DFT results

According to PBEsol on rescaled r2SCAN geometries, an excess fluorine atom in a-Mo2C (average over simulation cells, lowest-energy site half occupied, in equilibrium with F2 treated as an ideal gas) (remark: not checked against measurements; a most stable site has a host atom moved to another place, and a lower one may have been missed; a site's energy may be too low, if the glass itself settled; a learned potential made the glass) has a log10 of the gas pressure in bar (25 °C) of -44.4, a log10 of the gas pressure in bar (100 °C) of -33.8 and a log10 of the gas pressure in bar (400 °C) of -15.0. According to PBE0-D3(BJ)/SMD//B3LYP-D4, the aqueous-phase reaction between NH3 and Sn(OH)3(OSn(OH)3) producing Sn(OH)3(NH2) and Sn(OH)4 (undissociated species, c = 1 mol/L, pure H2O as implicit solvent only) (remark: checked against only a few measurements) has a Gibbs energy of reaction at 25 °C of 7.1 kJ/mol. According to ωB97M-V//ωB97X-D3(BJ), formation of the I⁺ fragment ion from gaseous SiH2BrI⁺ by neutral loss of SiH2Br (remark: not checked against measurements) has a dissociation energy at 0 K of 3.77 eV. At the PBEsol (partly with r2SCAN force constants) + T-matrix and Boltzmann transport level, Si_Sn in rutile SnO2 (defect charge q = 0, n_def = 1 × 10^20 cm^-3, orientation-averaged) (remark: the same calculation in r2SCAN missed its lab check) shows a lattice thermal conductivity at 300 K (free paths limited by boundaries to 20 nm) of 9.37 W/(m K), a lattice thermal conductivity at 300 K (free paths limited by boundaries to 100 nm) of 16.7 W/(m K) and a lattice thermal conductivity at 300 K (free paths limited by boundaries to 1000 nm) of 25.3 W/(m K).